When the elementary step H₂(ads) + F(ads) → HF(ads) + H(ads) on Mo(110) is calculated with harmonic transition-state theory on optB88-vdW//rev-vdW-DF2 (remark: the same calculation in rev-vdW-DF2 missed its lab check on barriers; probably too high; only an estimate, as no saddle converged), the log10 of the forward rate constant in s⁻¹ (200 °C, per site at unit coverages) is 5.1, the log10 of the forward rate constant in s⁻¹ (300 °C, per site at unit coverages) is 6.7, the log10 of the forward rate constant in s⁻¹ (400 °C, per site at unit coverages) is 7.8 and the log10 of the backward rate constant in s⁻¹ (300 °C, per site at unit coverages) is 12.8.
When an O atom (bonded to 2 Ga and 1 Zn; 2.68 Å from the defect) at interstitial H (charge -1; as H on metal; nearest metals Ga at 1.9 Å, In at 1.9 Å, Ga at 3.2 Å, Ga at 3.2 Å and Ga at 3.4 Å) in amorphous InGaZnO4 is calculated with DFT-r2SCAN (remark: not checked against measurements; a learned potential made the glass; usually not the lowest form at this charge; includes a lasting rearrangement of the glass; without the cell's charged background, about 0.2 eV higher per unit of positive charge; with the core hole its sign may differ), the initial-state O 1s binding-energy shift (relative to its element's mean in the defect-free film) is -0.62 eV and the initial-state O 1s binding-energy shift (relative to the same atom without the defect) is -0.03 eV.
When a C atom (bonded to 3 H and C) of intact adsorbed EtI on uncovered (0001) face of ruthenium (surface concentration Γ = 0.99 nm⁻²) is calculated with r2SCAN+rVV10 (remark: at best metastable, as a reacted form is lower), the shortest bond length C-H is 1.09 Å, the longest bond length C-H is 1.10 Å, the bond length C-C is 1.50 Å and the height above the adsorbate-free surface's top heavy atom is 3.7 Å.
We ran harmonic transition-state theory on RPBE//rev-vdW-DF2 on the elementary step COOH* + * → CO₂* + H* on Rh(111) and found that its log10 of the forward rate constant in s⁻¹ (200 °C) is 3.9, its log10 of the forward rate constant in s⁻¹ (300 °C) is 5.5, its log10 of the forward rate constant in s⁻¹ (400 °C) is 6.7 and its log10 of the backward rate constant in s⁻¹ (300 °C, per site at unit coverages) is -0.1.
When a silicon dangling bond back-bonded to three carbon atoms near the interface of SiO₂ on the polar basal faces of 4H-SiC (model #3) (0.6 Å into the 4H-SiC from interface 1, the Si face, (0001), of 4H-SiC against SiO2, total charge 0, reaction: Si-H → bare Si + H in a nearby bond) is calculated with HISS (remark: one path at one site in one model; the bonds that change differ from those named; the same calculation in HSE06 missed its lab check), the forward barrier is 4.50 eV, the reverse barrier is 0.29 eV and the reaction energy (final less initial state) is 4.21 eV.
We ran HSE06 (partly with r2SCAN force constants) + T-matrix and Boltzmann transport on fluorine in an interstitial position in ZB indium monophosphide (defects of charge -1 at 1×10²⁰ cm⁻³, 300 K, single-mode relaxation time approximation, no scattering by free electrons or holes) (remark: the same calculation in r2SCAN missed its lab check on dopants that give free carriers; the defect's scattering is probably a little low) and found that its phonon frequency (below which 50% of the heat is carried) is 1.4 THz and its phonon mean free path (below which 50% of the heat is carried) is 520 nm.
We ran ωB97M-V//ωB97X-D3(BJ) on the gas-phase reaction RuCp2 + SiH(OSiH3)3 → RuHCp + Si(OSiH3)3(cyclo[CHCHCHCHCH]) (second reactant: a molecular model of a hydride; surface modeled: silica) (remark: not checked against measurements) and found that its transition-state enthalpy at 298 K (relative to the separated reactants, singlet path, step 2 of 2) is 203.1 kJ/mol.
When interstitial H near the interface of monoclinic HfO2(001) on amorphous SiO2 (4.4 Å into the amorphous SiO2 from interface 2, bonded to 1 O at charge +1, bonded to 1 Si at charge -1) is calculated with TASK (remark: one site in one model; its depth differs with its charge; the same calculation in HSE06 missed its lab check), the effective correlation energy U (charge 0) is -2.52 eV.
We ran B2GP-PLYP-D3(BJ)//ωB97X-D3(BJ) on the gas-phase dissociative ionization e⁻ + SiCl(OEt) → Si(OEt)⁺ + Cl + 2 e⁻ (remark: not checked against measurements) and found that its thermochemical threshold energy at 0 K is 10.62 eV.
When an isolated pair of neutral Cs and La atoms (lowest electronic state found, relative to the separate atoms) is calculated with scalar-relativistic LDA (remark: not checked against measurements), the interaction energy (0.35 Å apart) is 10849.1 eV, the interaction energy (0.4 Å apart) is 7470.5 eV, the interaction energy (0.45 Å apart) is 5328.5 eV, the interaction energy (0.5 Å apart) is 3801.4 eV, the interaction energy (0.6 Å apart) is 2074.0 eV and the interaction energy (0.7 Å apart) is 1259.3 eV.
When the gas-phase dissociative ionization e⁻ + SiMe2(OMe)2 → SiMe2(OMe)⁺ + OCH3 + 2 e⁻ is calculated with r2SCAN-D4//ωB97X-D3(BJ) (remark: not checked against measurements), the thermochemical threshold energy at 0 K is 10.92 eV.
When Ni(Me-amd) adsorbed on Al/Ni-terminated NiAl(110) precovered with 5.3 Al(CH3) per nm² (0.94 nm² cell, Me-amd: N,N'-dimethylacetamidinate) is calculated with rev-vdW-DF2 (remark: an adsorbed state may be short-lived), the net Bader charge on the adsorbate is -2.16 e, the work function change on adsorption is -0.45 eV and the highest harmonic wavenumber of the adsorbate is 3063 cm-1.
We ran r2SCAN+rVV10 on orthorhombic Pca2₁ HfO₂ (monodomain (011) film at a biaxial strain of +1%, Voigt axes set with 1 on the long axis and 3 on the polarization vector counted from the fluorite structure) (remark: not checked against measurements) and found that its elastic constant C11 is 369 GPa, its elastic constant C22 is 403 GPa, its elastic constant C33 is 397 GPa, its elastic constant C23 is 126 GPa, its elastic constant C13 is 101 GPa and its elastic constant C12 is 137 GPa.
When the band of the rock of SiH2 bonded to Ge and Si (mixed with the motion of the slab's own bonds; one mode per cell) at the reacting site before the step SiH2* → SiH* + H* (bridging neighbouring atoms of two dimers in one row (Si and Ge)) on slab of Si(001) with an otherwise unterminated 2×1 surface (cell covering 2.4 square nanometres) is calculated with r2SCAN+rVV10, the share of the named motion in the band is 70 %.
We ran DFT-HSE06 on Al on Zr's site in a stack of monoclinic ZrO2(010) between TiN(001) electrodes (2.4 Å from the electrode's outer plane at interface 1, at a site bonded to 1 N + 6 O, 9.2×10¹³ per cm²) (remark: one site in one model; only its sign was checked against measurements) and found that its shift of the electron barrier (positive if the effective work function rises) is 0.15 eV.
We ran optB88-vdW//r2SCAN+rVV10 on an inhibitor layer of CF3COOH (bound by CF3COOH + OH* → C2O2F3* + H2O) on methylated amorphous SiO2 (a model of SiOCH), with 2.8 Si-CH3 and 1.4 OH per nm² (1.45 nm² cell) (remark: r2SCAN+rVV10 missed its lab check on layers' densities and losses; another form might fill its gaps; one patch of a glass that a learned potential made; the slab may have a lower form; this layer may not form) and found that its saturation coverage (until sites run out or further molecules gain over 0.5 eV less than the first) is 0.7 molecules per nm².